Calculated properties

Zr4Ir4Si3Ge [Pm, No. 6] by DFT (r2SCAN) => density of states within about 0.4 eV of the Fermi level 0.508 states/eV per atom, shear modulus (Hill average) 113.8 GPa, Young's modulus (Hill average) 289.2 GPa, energy of mixing from ZrIrGe and ZrIrSi in the Pnma structure -2.166 meV/atom, Poisson's ratio (Hill average) 0.270, longitudinal speed of sound in a polycrystal 5.731 km/s
Y3GaN [R-3m, No. 166], substitutional Si on the Ga site, 1 of 7 replaced by hybrid DFT (HSE06) => substitution energy 0.39 eV
TaPd [P4/nmm], Sc substituting for Ta, 1 in 16 by DFT (r2SCAN) => lattice constant a 3.284 Å, lattice constant c 6.106 Å, mean distance from the doped site to its 14 nearest neighbours 2.996 Å, change in volume per atom 0.416 %
Sr6Pt2Pd [P-31m] by MACE-MPA-0 (machine-learned potential) (remark: without LO-TO splitting) => top optical phonon 131 cm⁻¹
Zn2WO4 [C2/c, No. 15], (001)-oriented surface, film thickness 8.7 Å by HISS (remark: doubtful: the cells may differ in a second way, such as a distortion that only some of them made, so their differences needn't come from the stated change) => computed band gap 2.62 eV
HfFeRhAl, film, in (110) orientation,, thickness ≈ 9 Å, Tl substituted for the outermost Al by DFT (r2SCAN) => net moment 0.22 μB per atom
Na2NiSnO4 [P2/m] by DFT (r2SCAN) => lattice constant a 5.340 Å, lattice constant b 3.131 Å, lattice constant c 5.631 Å
MoRu3Si2 [P4/mmm, No. 123] by DFT (r2SCAN) => lattice constant a 2.869 Å, lattice constant c 9.515 Å
CaCu4Al7Pb [P1, No. 1], two solute atoms far from each other by PET-OMAD-S (machine-learned potential) (remark: doubtful: the cells may differ in a second way, such as a distortion that only some of them made, so their differences needn't come from the stated change) => interaction energy of the pair (negative for attraction) 0.052 eV
Sc6AlN7 [C2/m, No. 12], (001)-oriented surface, film thickness 13.8 Å by HSEsol => electron affinity 2.83 eV
CsAgCl3 [I4/mmm, No. 139], neutral Ag vacancy (4-fold site), vs. pure elements, 40 atoms/cell by DFT (PBEsol) => defect formation energy 1.41 eV
Y4PdAg2Ga [R-3m, No. 166], (10-10)-oriented surface, film thickness 4.3 Å by HISS (remark: doubtful: it includes the strain energy of another functional's geometry) => surface energy 1.19 J/m²
CsLiGeF6 [C2] by DFT (r2SCAN) => median energy of the optical transitions 15.16 eV
Ir3Zn2Ga [Cmmm], (010) surface, 19.1 Å film by DFT (LDA) => density of states within about 0.2 eV of the Fermi level 0.566 states/eV per atom
Pb3Cd3S5Se [P1], neutral Cd-on-Pb antisite (site 2 of 3), 24-atom cell by DD-r²SCANH => computed widest gap near the Fermi level 1.562 eV, computed gap between filled and empty levels 1.562 eV
PtGaSi [P4/nmm, No. 129] by MACE-MPA-0 (machine-learned potential) => volume 17.0 Å³ per atom
HfZrAsP [R3m], neutral P interstitial, 28-atom cell, from the pure elements by DFT (PBEsol) => defect formation energy 2.79 eV
tantalum phosphide [I41md, No. 109], substitutional As on the P site, 1 of 18 replaced by PET-OMAD-S+D3(BJ) (machine-learned potential) => substitution energy 0.94 eV
Ru2Ni [Cmcm, No. 63], (001)-oriented surface, film thickness 4.2 Å by hybrid DFT (HSE06) => work function 5.13 eV
HfTiNi2Si2 [R3m, No. 160], (11-20)-oriented surface, film thickness 7.9 Å by hybrid DFT (HSE06) => computed smallest direct gap 0.487 eV
GaAl4P4As [Cm], (010) surface, 3.9 Å film by LAK => electron affinity 3.54 eV
Mg2HgSe3 [Cc, No. 9] by DFT (r2SCAN) => volume 27.2 Å³ per atom
TaV3Te8 [P-6m2], neutral Te vacancy (site 2 of 4), 36-atom cell, from the pure elements by r²SCAN+D3(BJ) (remark: doubtful: it includes the strain energy of another functional's geometry) => defect formation energy 1.66 eV
Fr2NiCl6 [Fm-3m, No. 225], (110)-oriented surface, film thickness 14.5 Å by r²SCAN+rVV10 => electron affinity 6.13 eV